DFT results

Crystal & Space group & Method & Remark & Energy of mixing from PdCoO2 and PdCuO2 in the R-3m structure [meV/atom] \\
\hline
Pd4CoCu3O8 & R-3m & SOGGA11 & doubtful: it includes the strain energy of another functional's geometry & -0.644 \\